W (110), bare, (cyclopentadienyl)tris(dimethylamido)hafnium adsorbed on a full inhibitor layer of isopropanol (bound by iPrOH → C3H7O* + ½ H2; 4.0 per nm²), in-plane cell area 1.48 nm² by optB88-vdW//r2SCAN+rVV10 (remark: not checked against measurements) => adsorption energy for molecular (undissociated) adsorption, negative if favorable -0.95 eV
amorphous SiO2 of low density, reaction Si-O + HF → Si-F + H-O of one molecule with one Si-O bond, at one 1.63 Å bond picked for a low product, with the attacked Si bonded to 4 O, and the leaving O to 2 Si at an angle of 160° to the bond by transition-state theory on r2SCAN+rVV10 (remark: not checked against measurements; the glass is a bond-switching model; no tunnelling or back reaction) => log10 of the frequency factor in s⁻¹ at 900 °C, zero-point term included 12.2